Relaxed structures from a DFT study of HCO adsorbed on Mo(321) precovered with 6.3 Br per nm²

They can include metastable forms and reference structures, such as a clean host or a free molecule. Learned potentials proposed many of the starting structures, and made any amorphous part.

A slab (Br7CHMo66O), relaxed in rev-vdW-DF2 with the first 30 atoms held:
76
Lattice="9.9571 0 0 -1.9914 11.1768 0 0 0 25" pbc="T T F"
Mo 0 0 6
Mo 7.966 1.863 6
Mo 5.974 3.726 6
Mo 3.983 5.588 6
Mo 1.991 7.451 6
Mo 0 9.314 6
Mo 2.987 0.532 6.841
Mo 0.996 2.395 6.841
Mo 8.961 4.258 6.841
Mo 6.97 6.121 6.841
Mo 4.978 7.983 6.841
Mo 2.987 9.846 6.841
Mo 5.974 1.065 7.683
Mo 3.983 2.927 7.683
Mo 1.991 4.79 7.683
Mo 0 6.653 7.683
Mo 7.966 8.516 7.683
Mo 5.974 10.379 7.683
Mo 8.961 1.597 8.525
Mo 6.97 3.46 8.525
Mo 4.978 5.322 8.525
Mo 2.987 7.185 8.525
Mo 0.996 9.048 8.525
Mo -0.996 10.911 8.525
Mo 3.983 0.266 9.366
Mo 1.991 2.129 9.366
Mo 0 3.992 9.366
Mo 7.966 5.854 9.366
Mo 5.974 7.717 9.366
Mo 3.983 9.58 9.366
Mo 6.992 0.801 10.22
Mo 4.992 2.655 10.191
Mo 2.997 4.514 10.215
Mo 1.014 6.388 10.209
Mo -0.983 8.26 10.23
Mo 6.992 10.117 10.207
Mo 7.983 3.191 11.011
Mo 6.007 5.041 11.048
Mo 4.004 6.903 11.023
Mo 0.043 1.322 11.091
Mo 2.018 8.766 11.068
Mo 0.027 10.643 11.083
Mo 3.015 11.166 11.848
Mo 3.036 1.833 11.911
Mo 1.025 3.732 11.884
Mo -0.979 5.557 11.898
Mo 6.966 7.462 11.85
Mo 5.003 9.301 11.904
Mo 8.002 0.499 12.718
Mo 4.044 4.238 12.712
Mo 0.016 7.896 12.723
Mo 6.014 2.334 12.751
Mo 1.988 6.06 12.786
Mo 7.975 9.788 12.809
Mo 8.869 2.884 13.532
Mo 6.993 4.905 13.479
Mo 4.984 6.663 13.498
Mo 2.989 8.479 13.455
Mo 1.053 1.267 13.579
Mo 1 10.383 13.603
Mo 4.064 1.561 14.3
Mo 0.001 5.312 14.32
Mo 5.953 9.049 14.28
Mo 3.897 10.871 14.28
Mo 2.177 3.446 14.374
Mo 7.963 7.107 14.352
C 0.179 2.628 15.248
Br 6.881 3.095 15.322
Br -1.038 10.477 15.28
O 0.652 3.89 15.712
Br 2.256 9.349 15.832
Br 5.749 7.051 16.044
H 0.003 1.975 16.119
Br 5.584 10.742 16.288
Br -0.539 6.721 16.461
Br 3.457 2.603 16.565

A slab (Br7CHMo66O), relaxed in rev-vdW-DF2 with the first 30 atoms held:
76
Lattice="9.9571 0 0 -1.9914 11.1768 0 0 0 25" pbc="T T F"
Mo 0 0 6
Mo 7.966 1.863 6
Mo 5.974 3.726 6
Mo 3.983 5.588 6
Mo 1.991 7.451 6
Mo 0 9.314 6
Mo 2.987 0.532 6.841
Mo 0.996 2.395 6.841
Mo 8.961 4.258 6.841
Mo 6.97 6.121 6.841
Mo 4.978 7.983 6.841
Mo 2.987 9.846 6.841
Mo 5.974 1.065 7.683
Mo 3.983 2.927 7.683
Mo 1.991 4.79 7.683
Mo 0 6.653 7.683
Mo 7.966 8.516 7.683
Mo 5.974 10.379 7.683
Mo 8.961 1.597 8.525
Mo 6.97 3.46 8.525
Mo 4.978 5.322 8.525
Mo 2.987 7.185 8.525
Mo 0.996 9.048 8.525
Mo -0.996 10.911 8.525
Mo 3.983 0.266 9.366
Mo 1.991 2.129 9.366
Mo 0 3.992 9.366
Mo 7.966 5.854 9.366
Mo 5.974 7.717 9.366
Mo 3.983 9.58 9.366
Mo 6.985 0.807 10.207
Mo 4.988 2.666 10.185
Mo 2.99 4.53 10.219
Mo 1.015 6.383 10.212
Mo -0.981 8.257 10.239
Mo 6.996 10.117 10.211
Mo 7.976 3.191 11.013
Mo 6.014 5.046 11.045
Mo 0.038 1.316 11.086
Mo 4.018 6.905 11.074
Mo 2.027 8.753 11.069
Mo 0.034 10.63 11.083
Mo 5.002 0.002 11.808
Mo 3.022 1.833 11.893
Mo 1.015 3.723 11.877
Mo -0.979 5.561 11.901
Mo 6.988 7.476 11.874
Mo 5.006 9.306 11.901
Mo 7.976 0.468 12.709
Mo 5.997 2.349 12.742
Mo 4.027 4.194 12.697
Mo 0.02 7.893 12.731
Mo 1.981 6.034 12.821
Mo 7.96 9.783 12.835
Mo 8.862 2.867 13.529
Mo 6.965 4.939 13.488
Mo 4.99 6.648 13.474
Mo 2.981 8.654 13.499
Mo 1.014 10.367 13.507
Mo 1.037 1.24 13.579
Mo 4.055 1.515 14.266
Mo -0.029 5.247 14.321
Mo 3.967 10.905 14.283
Mo 2.117 3.401 14.357
Mo 7.953 7.114 14.392
Mo 5.955 9.059 14.359
C 0.133 2.558 15.258
Br 6.868 3.109 15.301
Br 3.014 6.757 15.28
Br -0.9 10.441 15.331
O 0.609 3.82 15.726
H -0.056 1.904 16.125
Br -0.334 6.742 16.396
Br 6.347 7.481 16.436
Br 5.284 10.722 16.427
Br 3.462 2.599 16.515

A slab (Br7CHMo66O), relaxed in rev-vdW-DF2 with the first 30 atoms held:
76
Lattice="9.9571 0 0 -1.9914 11.1768 0 0 0 25" pbc="T T F"
Mo 0 0 6
Mo 7.966 1.863 6
Mo 5.974 3.726 6
Mo 3.983 5.588 6
Mo 1.991 7.451 6
Mo 0 9.314 6
Mo 2.987 0.532 6.841
Mo 0.996 2.395 6.841
Mo 8.961 4.258 6.841
Mo 6.97 6.121 6.841
Mo 4.978 7.983 6.841
Mo 2.987 9.846 6.841
Mo 5.974 1.065 7.683
Mo 3.983 2.927 7.683
Mo 1.991 4.79 7.683
Mo 0 6.653 7.683
Mo 7.966 8.516 7.683
Mo 5.974 10.379 7.683
Mo 8.961 1.597 8.525
Mo 6.97 3.46 8.525
Mo 4.978 5.322 8.525
Mo 2.987 7.185 8.525
Mo 0.996 9.048 8.525
Mo -0.996 10.911 8.525
Mo 3.983 0.266 9.366
Mo 1.991 2.129 9.366
Mo 0 3.992 9.366
Mo 7.966 5.854 9.366
Mo 5.974 7.717 9.366
Mo 3.983 9.58 9.366
Mo 6.985 0.789 10.212
Mo 5.002 2.671 10.216
Mo 2.996 4.535 10.191
Mo 1.006 6.388 10.226
Mo -0.967 8.252 10.204
Mo 6.989 10.121 10.22
Mo 0.042 1.323 11.059
Mo 8.003 3.187 11.072
Mo 6.005 5.017 11.056
Mo 4.023 6.891 11.067
Mo 2.037 8.762 11.071
Mo 0.046 10.624 11.068
Mo 3.017 1.849 11.848
Mo 5.006 0.011 11.877
Mo 1.042 3.737 11.903
Mo -0.978 5.614 11.893
Mo 7.011 7.411 11.858
Mo 5 9.318 11.915
Mo 3.999 4.191 12.746
Mo 7.971 9.786 12.68
Mo 7.976 0.467 12.828
Mo 6.058 2.337 12.769
Mo 2.018 6.056 12.801
Mo 0.034 7.95 12.768
Mo 1.024 1.07 13.477
Mo 9.009 3.018 13.478
Mo 4.998 6.664 13.463
Mo 3.022 8.668 13.488
Mo 0.944 10.384 13.514
Mo 6.865 4.755 13.619
Mo 4.071 1.611 14.217
Mo 1.949 3.444 14.272
Mo 7.911 7.275 14.273
Mo 6.057 8.936 14.258
Mo -0.096 5.142 14.393
Mo 3.901 10.807 14.458
C 5.514 3.291 14.727
O 4.102 3.681 14.87
Br 9.035 1.193 15.306
Br 3.095 6.784 15.275
Br -0.041 8.678 15.454
H 5.907 3.117 15.742
Br 7.75 5.484 16.15
Br 4.493 0.538 16.544
Br 5.234 9.639 16.541
Br 1.099 4.216 16.582

A slab (Br7CHMo66O), relaxed in rev-vdW-DF2 with the first 30 atoms held:
76
Lattice="9.9571 0 0 -1.9914 11.1768 0 0 0 25" pbc="T T F"
Mo 0 0 6
Mo 7.966 1.863 6
Mo 5.974 3.726 6
Mo 3.983 5.588 6
Mo 1.991 7.451 6
Mo 0 9.314 6
Mo 2.987 0.532 6.841
Mo 0.996 2.395 6.841
Mo 8.961 4.258 6.841
Mo 6.97 6.121 6.841
Mo 4.978 7.983 6.841
Mo 2.987 9.846 6.841
Mo 5.974 1.065 7.683
Mo 3.983 2.927 7.683
Mo 1.991 4.79 7.683
Mo 0 6.653 7.683
Mo 7.966 8.516 7.683
Mo 5.974 10.379 7.683
Mo 8.961 1.597 8.525
Mo 6.97 3.46 8.525
Mo 4.978 5.322 8.525
Mo 2.987 7.185 8.525
Mo 0.996 9.048 8.525
Mo -0.996 10.911 8.525
Mo 3.983 0.266 9.366
Mo 1.991 2.129 9.366
Mo 0 3.992 9.366
Mo 7.966 5.854 9.366
Mo 5.974 7.717 9.366
Mo 3.983 9.58 9.366
Mo 6.979 0.79 10.193
Mo 4.986 2.672 10.225
Mo 3.005 4.523 10.218
Mo 1.013 6.391 10.219
Mo -0.969 8.26 10.202
Mo 6.98 10.119 10.228
Mo 0.007 1.319 11.021
Mo 7.998 3.169 11.057
Mo 6.004 5.048 11.066
Mo 4.027 6.901 11.057
Mo 2.029 8.775 11.082
Mo 0.036 10.633 11.088
Mo -0.972 5.59 11.807
Mo 3.002 1.867 11.875
Mo 1.011 3.689 11.911
Mo 7.001 7.437 11.891
Mo 5.002 9.333 11.875
Mo 3.018 11.161 11.899
Mo 6.015 2.338 12.687
Mo 1.998 6.039 12.726
Mo 7.987 9.775 12.725
Mo 7.966 0.468 12.808
Mo 3.969 4.198 12.821
Mo 0.022 7.923 12.778
Mo 8.957 3.079 13.486
Mo 6.968 4.776 13.49
Mo 4.98 6.791 13.492
Mo 3.014 8.51 13.479
Mo 0.929 0.996 13.556
Mo 1.026 10.521 13.585
Mo 8.018 7.066 14.238
Mo 3.99 1.554 14.318
Mo 0.006 5.31 14.324
Mo 1.934 3.421 14.357
Mo 5.946 8.977 14.372
Mo 3.998 10.929 14.364
C 2.119 0.691 15.311
Br 8.905 1.218 15.296
Br 5.025 4.971 15.334
Br 1.073 8.521 15.287
O 2.532 1.973 15.762
H 1.974 0.021 16.174
Br 5.608 1.486 16.34
Br 7.624 8.343 16.386
Br 1.133 4.758 16.533
Br 4.406 9.362 16.456
